Li3 Pb1 (Fm-3m, no. 225)
functional: r2SCAN
bulk modulus B_0: 27 GPa

H1 Ti8 (P-3m1, no. 164)
functional: r2SCAN
bulk modulus B_0: 119 GPa

Ge4 La5 (Pnma, no. 62)
functional: r2SCAN
bulk modulus B_0: 56 GPa

Ca3 P4 Pd4 (Immm, no. 71)
functional: r2SCAN
bulk modulus B_0: 108 GPa

Ba1 Pd3 Si1 (Imma, no. 74)
functional: r2SCAN+rVV10
bulk modulus B_0: 99 GPa

Ni4 Zn1 Zr1 (F-43m, no. 216)
functional: r2SCAN
bulk modulus B_0: 188 GPa

Al3 B8 Ga3 O24 Y2 (P1, no. 1)
functional: r2SCAN
bulk modulus B_0: 201 GPa

Ca4 Ge7 O28 Si1 Zr4 (P1, no. 1)
functional: r2SCAN
bulk modulus B_0: 128 GPa

Cu1 Pt2 Ti1 (P4/mmm, no. 123)
functional: r2SCAN
bulk modulus B_0: 217 GPa

Ge1 Nb3 Te6 (Pnma, no. 62)
functional: r2SCAN+D4
bulk modulus B_0: 35 GPa

Na2Fe2Ge2N (C2/m)
functional: r2SCAN
bulk modulus B_0: 61 GPa

Cs3 Mo2 N5 (I41, no. 80)
functional: r2SCAN
bulk modulus B_0: 36 GPa

perovskite HoGaO3
functional: r2SCAN+U
bulk modulus B_0: 206 GPa

Cr2 Mn1 Na2 O6 (C2/m, no. 12)
functional: r2SCAN+U
bulk modulus B_0: 109 GPa

Y5S4 (I4/m)
functional: PBEsol
bulk modulus B_0: 89 GPa

Ge1 O5 Sr1 Ti1 (P21/c, no. 14)
functional: r2SCAN+rVV10
bulk modulus B_0: 120 GPa

Pd2 Si2 Th1 (I4/mmm, no. 139)
functional: r2SCAN
bulk modulus B_0: 155 GPa

S1 Sb2 (P-3m1, no. 164)
functional: r2SCAN+D4
bulk modulus B_0: 33 GPa

oxyvanite (V3O5)
functional: r2SCAN
bulk modulus B_0: 222 GPa
expt.: V3O5 (P2/c): bulk modulus 269 GPa (single crystal, isothermal, linear PV fit, diamond anvil cell XRD)

Li3 O6 Sb1 Zn2 (C2/m, no. 12)
functional: r2SCAN+rVV10
bulk modulus B_0: 119 GPa

Al2 Be1 N4 Si1 (I-42m, no. 121)
functional: r2SCAN+rVV10
bulk modulus B_0: 221 GPa

N3 Ta1 Zr1 (Ibca, no. 73)
functional: r2SCAN
bulk modulus B_0: 250 GPa

Ir3 V1 (Pm-3m, no. 221)
functional: PBEsol
bulk modulus B_0: 355 GPa

O3 Sn1 Sr1 (P63/mmc, no. 194)
functional: r2SCAN
bulk modulus B_0: 116 GPa